DFT results

Calculations on T2-Al2MgC2 with r2SCAN (remark: without LO-TO splitting) yield a highest phonon wavenumber at q = 0 (without LO–TO splitting) of 658 1/cm.